{"formula": "YTiC2", "sg": "P63/mmc", "xc": "r²SCAN", "states at the Fermi level [per eV per atom]": 0.33}
{"formula": "tetragonal Cl6 Mg1 Pb2", "sg": "P4_2/mnm", "xc": "r2SCAN + spin-orbit coupling", "valence spin splitting [meV]": 0.00, "valence spin splitting coefficient α [eV Å]": 0.00, "conduction spin splitting [meV]": 0.00, "conduction spin splitting coefficient α [eV Å]": 0.00}
{"formula": "tetragonal As1 O6 Pd2", "sg": "P4_2/mnm", "xc": "r²SCAN", "field gradient Vzz (As) [×10²¹ V/m²]": -2.44, "field gradient's asymmetry (As)": 0.19, "quadrupole coupling size (As) [MHz]": 18.4, "highest NQR line (As) [MHz]": 9.25}
{"formula": "La12Co6Si", "sg": "Im-3", "xc": "r²SCAN", "electrons outside the atoms per formula unit": 0.58}
{"formula": "tetragonal Ag2 Ga1 S4 Sn1", "sg": "I-4", "xc": "r²SCAN", "calculated band gap with spin-orbit coupling [eV]": 0.00}
{"formula": "tetragonal Cs1 F1 H2 Sr1", "sg": "P4/mmm", "xc": "r²SCAN", "formation energy [eV/atom]": -1.54}
{"formula": "orthorhombic Ta5 V1 W6", "sg": "Immm", "xc": "r²SCAN", "volume [Å³/atom]": 16.4}
{"formula": "orthorhombic C1 Ir1 Ti3", "sg": "Imma", "xc": "r²SCAN", "field gradient Vzz (C) [×10²¹ V/m²]": -0.23, "field gradient's asymmetry (C)": 0.75}
{"formula": "orthorhombic Ba1 S4 Sn1 Sr2", "sg": "Imma", "xc": "r2SCAN+rVV10", "volume [Å³/atom]": 28.0}
{"formula": "cubic Br6 Cs2 Mo1 Tl1", "sg": "Fm-3m", "xc": "r2SCAN+U+rVV10", "band centre from the valence band top (filled shells, Mo 4d) [eV]": -2.44, "electrons per atom (filled shells, Br 4p)": 5.5, "band centre from the valence band top (filled shells, Br 4p) [eV]": -1.74}
{"formula": "orthorhombic Rh1 Si2 Y1", "sg": "Cmcm", "xc": "r²SCAN", "volume [Å³/atom]": 17.7}
{"formula": "rhombohedral C1 K1 N1 O1", "sg": "R3m", "xc": "r²SCAN", "mean electron effective mass [m_e]": 0.67}